Computed values

## CoCu₇ (Fm3̄m, #225)
rVV10 results
remark: not the ground state
cell volume per atom: 12 Å3/atom